First-principles data

[r2SCAN on HSE06 geometries] cubic C (Fd-3m, cubic), pair made of a substitutional oxygen dopant and a substitutional oxygen dopant, charge +1, spin 1/2, about Cs symmetry, nucleus: C with 4 C at 1.53 to 1.55 Å, 2.34 Å from the atom with the most spin (remark: in a test radical the isotropic part was over 25% off the all-electron value): isotropic ¹³C hyperfine coupling a = 32.8 MHz, axial ¹³C hyperfine coupling b (A∥ = a + 2b) = 3.36 MHz
[PBEsol on HSE06 geometries] 4H-CSi (P63mc, hexagonal), pair made of magnesium incorporated on the silicon sublattice and nitrogen incorporated on the carbon sublattice, 4H polytype, charge 0, spin 1/2, on the hexagonal site of C and the quasi-cubic site of Si, about C1 symmetry, nucleus: C with 3 Si at 1.85 to 1.87 Å and 1 Mg at 2.18 Å, with the most spin: isotropic ¹³C hyperfine coupling a = 25.1 MHz, axial ¹³C hyperfine coupling b (A∥ = a + 2b) = 34.2 MHz, net spin on the atom (in its Voronoi cell) = 0.367 electrons
[DFT-HSE06] α-Al2O3, pair made of carbon incorporated on the aluminum sublattice and silicon incorporated on the aluminum sublattice, charge +1, spin 1/2, about C3 symmetry, nucleus: C with 3 O at 1.39 Å, part of the defect and with the most spin: isotropic ¹³C hyperfine coupling a = 384 MHz, axial ¹³C hyperfine coupling b (A∥ = a + 2b) = 80.2 MHz, net spin on the atom (in its Voronoi cell) = 0.677 electrons, net s spin on the atom (in its PAW sphere) = 0.063 electrons, net p spin on the atom (in its PAW sphere) = 0.399 electrons
[DD-PBE0 on HSE06 geometries] monoclinic ZrO2 (P21/c), C on O's site next to Y on Zr's site, charge +2, spin 1/2, on the O site with 3 Zr at a mean 2.09 Å, about C1 symmetry, nucleus: C with 2 O at 1.37 to 1.40 Å, 2 Zr at 2.31 to 2.54 Å and 1 Y at 2.67 Å, part of the defect and with the most spin: isotropic ¹³C hyperfine coupling a = 73.8 MHz, axial ¹³C hyperfine coupling b (A∥ = a + 2b) = 54.9 MHz, net spin on the atom (in its Voronoi cell) = 0.506 electrons
[DD-PBE0 on HSE06 geometries] HfO4Zr (Pc, monoclinic), pair made of carbon incorporated on the oxygen sublattice and fluorine incorporated on the oxygen sublattice, polar orthorhombic phase, Hf and Zr in alternate (001) planes, charge -2, spin 1/2, on the O site with 1 Hf and 2 Zr at a mean 2.11 Å and the O site with 2 Hf and 2 Zr at a mean 2.19 Å, about C1 symmetry, nucleus: C with 2 Zr at 2.09 to 2.15 Å and 2 Hf at 2.12 to 2.14 Å, part of the defect, 4.67 Å from the atom with the most spin: isotropic ¹³C hyperfine coupling a = -0.07 MHz, axial ¹³C hyperfine coupling b (A∥ = a + 2b) = 0.14 MHz, net spin on the atom (in its Voronoi cell) = 0.000 electrons
[PBEsol on HSE06 geometries] HfO2 (Pca21), C on O's site next to Zr on Hf's site, charge -1, spin 1/2, on the O site with 4 Hf at a mean 2.18 Å, about C1 symmetry, nucleus: C with 3 Hf at 2.13 to 2.22 Å and 1 Zr at 2.19 Å, part of the defect and with the most spin (remark: this charge is never the stable one; the electron may be partly the host's own): isotropic ¹³C hyperfine coupling a = 31.8 MHz, axial ¹³C hyperfine coupling b (A∥ = a + 2b) = 52.7 MHz, net spin on the atom (in its Voronoi cell) = 0.608 electrons
[DFT-HSE06] wurtzite AlN (P63mc), C on N's site next to Ti on Al's site, charge -1, spin 1/2, about Cs symmetry, nucleus: C with 3 Al at 1.89 to 1.92 Å and 1 Ti at 1.93 Å, part of the defect, 1.93 Å from the atom with the most spin: isotropic ¹³C hyperfine coupling a = -12.0 MHz, axial ¹³C hyperfine coupling b (A∥ = a + 2b) = 1.33 MHz, net spin on the atom (in its Voronoi cell) = -0.021 electrons, net s spin on the atom (in its PAW sphere) = -0.002 electrons, net p spin on the atom (in its PAW sphere) = -0.018 electrons
[r2SCAN on HSE06 geometries] hexagonal La2O3 (P-3m1, trigonal), carbon incorporated on the oxygen sublattice, charge 0, spin 1, on the O site with 6 La at a mean 2.73 Å, about C2h symmetry, nucleus: C with 6 La at 2.79 to 2.80 Å and 6 O at 3.13 to 3.20 Å, part of the defect and with the most spin (remark: in a test radical the isotropic part was over 25% off the all-electron value): isotropic ¹³C hyperfine coupling a = 70.6 MHz, axial ¹³C hyperfine coupling b (A∥ = a + 2b) = -31.0 MHz
[DFT-HSE06] Ge, carbon–vacancy pair, at the measured lattice, charge -3, spin 1/2, about Cs symmetry, nucleus: C with 3 Ge at 1.99 to 2.00 Å, part of the defect and with the most spin: isotropic ¹³C hyperfine coupling a = 97.6 MHz, axial ¹³C hyperfine coupling b (A∥ = a + 2b) = 52.8 MHz, net spin on the atom (in its Voronoi cell) = 0.614 electrons, net s spin on the atom (in its PAW sphere) = 0.024 electrons, net p spin on the atom (in its PAW sphere) = 0.305 electrons
[DD-PBE0 on HSE06 geometries] BN (F-43m), C on B's site next to Mg on B's site, charge -1, spin 1/2, about C1 symmetry, nucleus: C with 3 N at 1.40 to 1.48 Å, part of the defect and with the most spin (remark: this charge is never the stable one): isotropic ¹³C hyperfine coupling a = 231 MHz, axial ¹³C hyperfine coupling b (A∥ = a + 2b) = 71.8 MHz, net spin on the atom (in its Voronoi cell) = 0.558 electrons